Calculated properties

CsBe2TiF8 [P-1]
functional: r2SCAN+U
net spin moment: 0.1 Bohr magnetons per atom

NbRhPt14 [P4/mmm]
functional: r²SCAN
product of resistivity and electron mean free path along the least favourable axis: 8.60 ×10⁻¹⁶ Ω m²
degree of spin polarization of the current: -1 %

C12H9Br2O4P [Pc]
functional: r2SCAN + SOC
valence-band spin-splitting energy: 0.00 meV
spin-splitting parameter α of the valence band: 0.09 eV Å
magnitude of the conduction-band spin splitting: 4 meV

CaLa3Ru [Pm-3m]
functional: r²SCAN
reflectance dip wavelength: 460 nm
reflectance R(λ_dip): 47 %

Ag3SbTe3 [R-3]
functional: r2SCAN + SOC
valence-band spin-splitting energy: 0.00 meV
spin-splitting parameter α of the valence band: 0.00 eV Å
magnitude of the conduction-band spin splitting: 0.00 meV
spin-splitting parameter α of the conduction band: 0.00 eV Å

Na2ThBr6 [Pnnm]
functional: r2SCAN+rVV10
calculated energy band gap: 4.4 eV

Ni3Zn [Pm-3m]
functional: r²SCAN
ħω_p: 5.60 eV
square root of the mean-square Fermi velocity: 4.60 ×10⁵ m/s
bulk resistivity × electron mean free path: 8.48 ×10⁻¹⁶ Ω m²
degree of spin polarization of the current: 20 %

Sr2CaPd4Sn3 [P-4m2]
functional: r²SCAN
interband ε2 at 0.5 eV: 65
interband ε2 at 0.75 eV: 46
interband ε2 at 1 eV: 31
interband ε2 at 1.25 eV: 21
interband ε2 at 1.5 eV: 15
interband ε2 at 2 eV: 8.4